triclinic La2Te4SO14 (P-1) / DFT (r2SCAN) / calculated band gap: 3.9 eV